Within r²SCAN+rVV10 shifted to the HSE06 gap, Ba2CaS3 (space group P-3m1) is found to have a refractive index extrapolated to infinite wavelength of 2.13, an optical dielectric constant of 4.53, a RI at 589 nm of 2.22, a long-wavelength Δn of 0.010, a birefringence Δn at 589 nm of 0.015 and a V-number of 15.
FrPu2Cl6 (space group C2/m) was studied in r²SCAN+rVV10 shifted to the HSE06 gap, where its refractive index extrapolated to infinite wavelength equals 2.28, its optical dielectric constant equals 5.21, its RI at 589 nm equals 1.73, its long-wavelength Δn equals 1.300, its birefringence Δn at 589 nm equals 0.236 and its absorption threshold for vertical transitions at α = 1 μm⁻¹ equals 0.64 eV.
CsPaGeO5 (space group C2/c) was studied in r²SCAN shifted to the HSE06 gap, where its refractive index extrapolated to infinite wavelength equals 1.83, its optical dielectric constant equals 3.33, its RI at 589 nm equals 1.85, its long-wavelength Δn equals 0.051, its birefringence Δn at 589 nm equals 0.053 and its V-number equals 40.
C18H15BrO3 (space group P2_1) was studied in r²SCAN+rVV10 shifted to the HSE06 gap, where its refractive index extrapolated to infinite wavelength equals 1.77, its optical dielectric constant equals 3.15, its RI at 589 nm equals 1.83, its long-wavelength Δn equals 0.121, its birefringence Δn at 589 nm equals 0.137 and its V-number equals 19.